Calculated properties

| Crystal | Space group | Functional | Result |
|---|---|---|---|
| Ir2 Y1 Zr3 | #227 | DFT (r2SCAN) | width of the energy window where the principal components of Re ε differ in sign 0.00 eV; C* 2; CIE L* 80; CIELAB a* -1; color coordinate b* -2; minimum plasma energy over polarizations 1.99 eV |
| Al1 O4 V1 | #2 | r²SCAN+U | ΔEf -2.79 eV atom⁻¹ |